First-principles data

formula & space group & system & theory & calculated E$_g$ [eV] & observed \\
\hline
wurtzite BeSe & - & ε$_{biax}$ = +3% in the (0001) plane & GW (G₀W₀@PBE) & 4.44 & unstrained BeSe (adamantine, F-43m): band gap = 4.3 eV (300 K) \\
SnC & P$\bar{6}$m2, No. 187 & - & HSE06@PBE & 1.01 & - \\